DFT results

Compound; System; Method; Result
the second transition state in the aqueous cleavage of the Si-O bond of Si(OH)3-OAl(OH)2(H2O) (a cluster model of a silicate of Al) by HF with H3O⁺; "3 further explicit waters, etchant at 1 mol/L, its parts already together, associative path; at this point: H transfer"; B3LYP-D4/C-PCM; "interatomic distance r(Si-O) for the bond to the departing group 1.775 Å; unsigned wavenumber of the imaginary mode 614 1/cm"
second transition state in the aqueous cleavage of the Si-O bond of Si(C2H5)(OH)2-OSiH3 (a cluster model of a low-k film or a silane's monolayer) by F⁻; "3 further explicit waters, etchant at 1 mol/L, associative path; at this point: Si-O breaks"; B3LYP-D4/C-PCM; "interatomic distance r(Si-O) for the bond to the departing group 2.276 Å; unsigned wavenumber of the imaginary mode 172 1/cm"
the first transition state in the aqueous cleavage of the Si-O bond of Si(OH)3-OSi(OH)3 (a cluster model of SiO2) by water (helped by ethylenediamine); "3 further explicit waters, etchant at 1 mol/L, associative path; at this point: Si-O forms and H transfer"; B3LYP-D4/C-PCM; "interatomic distance r(Si-O) for the bond to the departing group 1.637 Å; unsigned wavenumber of the imaginary mode 123 1/cm; internuclear distance of the nascent Si–O bond 2.111 Å; forming bond–leaving group bond angle 83 °"
transition state for the gas-phase reaction of Si(CH₃)₃(OCH₃) with Si(OH)(NH₂)₃ to give Si(CH₃)₃(OSi(NH₂)₃) and CH₃OH; "singlet path; second reactant: a molecular model of a silanol on nitride; surface modeled: silicon nitride"; ωB97X-D3(BJ); "r(Si–O) for the bond being broken 1.90 Å; Mayer bond order of the scissile silicon–oxygen bond 0.66; r(H–O) for the bond being broken 1.36 Å; Mayer bond order of the scissile hydrogen–oxygen bond 0.27; distance between the Si and O atoms of the bond being made 1.97 Å; Mayer bond order (MBO) of the Si–O bond being formed 0.60"